Computed values

Calculations on orthorhombic ordered Rb0.5Li0.5F [Cmcm] with r2SCAN yield a calculated VBM–CBM gap of 7.4 eV.

Experimentally, InAs (phase not stated) has a band gap of 0.36 eV (typical value). With B1WC, we obtain for tetragonal InAs [P42/mnm] (remark: doubtful: the run may have ended in a false, metastable or unconverged electronic or spin state) a calculated VBM–CBM gap of 0.0 eV.